Calculations on the band of the Si-O stretch of OH bonded to Si (mixed with the bend of OH bonded to Si; motion of the slab's own bonds; the 2nd highest in wavenumber of 3 such; one mode per cell) at the reacting site after the step O-HfBr3* + H → O-HfBr2* + HBr (earlier: HfBr4 binds at O-H and loses Br as HBr) on α-cristobalite SiO2(101) with 4.9 single silanols per nm² (1.6 nm² cell) with r2SCAN+rVV10 (remark: not checked against measurements; the product may have lower forms) yield an out-of-plane IR intensity per cell of 59 km/mol.

Calculations on the reaction Rh(MeCp)(chd)* → Rh(cyclo[CH2CHCHCHCHCH])(MeCp)* + H* on Rh(211) (chd: 1,3-cyclohexadiene) with rev-vdW-DF2 (remark: this method missed its lab check; an adsorbate's ring lies on the surface, and has nearly left its metal; DFT didn't follow the whole path) yield a reaction barrier measured from the adsorbed reactant of 0.10 eV.

With r2SCAN on HSE06 geometries, we obtain for the silicon-vacancy pair (Si_{Al}–v_{N}) in aluminum nitride (charge -1, spin 1/2, about Cs symmetry, nucleus: Al with 4 N at 1.86 to 1.90 Å, 5.24 Å from the atom with the most spin, mean of 2 alike) (remark: the isotropic part lacks core polarization) an a_iso(²⁷Al) of 29.9 MHz and an axial part b of the aluminum-27 hyperfine interaction (A∥ = A_iso + 2b) of 1.80 MHz.

Calculations on an In atom (bonded to 5 O; 3.76 Å from the defect) at interstitial H (charge -1; as H on metal; nearest metals In at 1.8 Å, In at 2.1 Å, In at 2.3 Å, In at 2.8 Å and In at 3.5 Å) in amorphous In-Ga oxide (In:Ga = 3:1) with r2SCAN meta-GGA (remark: such values missed their lab check, which had only other elements; a learned potential made the glass; usually not the lowest form at this charge) yield a QCC C_Q for In-115 of 208 MHz and a quadrupolar asymmetry of 0.17.

With rev-vdW-DF2, we obtain for (CH3)3CNH2(ads) → CH3C(CH2)(CH3)NH2(ads) + H(ads) on MeCp-covered Ru(0001) (1.9 MeCp/nm²) (cell cross-section 1.59 nm^2) (remark: this method missed its lab check on clean surfaces' barriers; the clean surface's cell may differ in width) a ΔΔE_TS (covered − clean, each vs. gas phase) of 0.46 eV.

Calculations on La migration by the vacancy mechanism in Mo2C (Pbcn) (on Mo's site, paired with a vacancy of Mo, axes a < c < b, rich limits set by the pure elements or spontaneous vacancies, ignoring other compounds) with r2SCAN meta-GGA (remark: this method missed its lab check; diffusion in real samples may be far faster) yield an activation energy of diffusion with equilibrium vacancies, Mo-rich of 4.31 eV and an activation energy of diffusion with equilibrium vacancies, C-rich of 4.05 eV.

Calculations on the splitting of surface-bound SiCl2N(C(CH3)(NCH3))(CH3) into surface-bound SiClN(C(CH3)(NCH3))(CH3) and one chlorine adatom on the CoSi2(110) face terminated by both cobalt and silicon with harmonic transition-state theory on r2SCAN+rVV10//rev-vdW-DF2 (remark: the same calculation in rev-vdW-DF2 missed its lab check on barriers) yield a log10(k_f/s⁻¹) at 200 °C of 8.2, a log10(k_f/s⁻¹) at 300 °C of 9.0, a log10(k_f/s⁻¹) at 400 °C of 9.7 and a log₁₀(k_−1/s⁻¹), reverse step, per site with θ = 1 for each reacting adsorbate, T = 300 °C of 9.3.

Calculations on Si on Y's site next to a vacancy of O in cubic Y2O3 (Ia-3) (charge +2, spin 1/2, on the Y site with 6 O at a mean 2.28 Å, about C1 symmetry, nucleus: Si with 4 O at 1.68 to 1.69 Å, part of the defect, 3.74 Å from the atom with the most spin) with DD-PBE0 on HSE06 geometries (remark: the isotropic part lacks core polarization) yield an isotropic HFCC of ²⁹Si of 3.19 MHz and a silicon-29 dipolar hyperfine coupling constant (A∥ − A_iso)/2 of -0.30 MHz.